[DFT (r2SCAN)] copper (Cu) [Fm3̄m, cubic], Ti_Cu + B_i defect complex, 108-site supercell, 4.09 Å apart, sharing 1 host neighbour, B beside 6 Cu: relaxation volume change ΔV_rel on pairing = 0.3 Å^3, greatest distance moved by a host atom = 0.21 angstrom, Bader charge on Ti = 1.38 e, minimum Ti-Cu distance = 2.54 angstrom, displacement of Ti from the ideal lattice site = 0.03 angstrom, Bader charge on B = -0.25 e
[DFT (r2SCAN)] aluminum (Al) [Fm3̄m, cubic], pair of H atoms occupying interstitial sites, 108-site supercell, 4.00 Å apart, sharing no host neighbours, each H beside 4 Al: relaxation volume change ΔV_rel on pairing = 0.0 Å^3, greatest distance moved by a host atom = 0.12 angstrom, Bader charge on H = -1.17 e, minimum H-Al distance = 1.85 angstrom
[DFT (r2SCAN)] CuAl2 [I4/mcm], Ti-H pair (Ti on Al's site and interstitial H), θ phase structure, 96-site supercell, 1.83 Å apart, sharing 3 host neighbours, H beside 3 Al: relaxation volume change ΔV_rel on pairing = -3.3 Å^3, greatest distance moved by a host atom = 0.30 angstrom, Bader charge on Ti = 1.20 e, minimum Ti-Cu distance = 2.68 angstrom, displacement of Ti from the ideal lattice site = 0.27 angstrom, Bader charge on H = -1.11 e